Simulation summary

* Ba₂HgO₃ (space group Immm): r²SCAN+rVV10 net magnetic moment μ 0.00 μ_B/atom
* CoCrF₆ (space group P1̄): r²SCAN+U net magnetic moment μ 0.12 μ_B/atom
* BaSn₂I₆ (space group P3̄1m): r²SCAN+rVV10 net magnetic moment μ 0.00 μ_B/atom
* NaBe₄P₃ (space group P4/mmm): r²SCAN+rVV10 net magnetic moment μ 0.00 μ_B/atom
* BiAl₂Te₂ (space group R3̄m): r²SCAN+D4 net magnetic moment μ 0.00 μ_B/atom
* NaLiHg₂As₂ (space group P3̄m1): DFT-r2SCAN net magnetic moment μ 0.00 μ_B/atom
* LiThSi (space group P6̄2m): DFT-r2SCAN (remark: the magnetic order is undecided) net magnetic moment μ 0.09 μ_B/atom
* HfBi (space group Cmcm): DFT-r2SCAN net magnetic moment μ 0.00 μ_B/atom
* Zn4Al4Mo3O16 (space group P63mc): r²SCANh net magnetic moment μ 0.00 μ_B/atom
* NaSbS₂ (space group R3̄m): optB86b-vdW net magnetic moment μ 0.00 μ_B/atom
* Ga(NH₃)H₃ (space group Cmc2₁): HSE06+D3 net magnetic moment μ 0.00 μ_B/atom
* KIr(SO₄)₂ (space group C2/m): DFT-r2SCAN net magnetic moment μ 0.00 μ_B/atom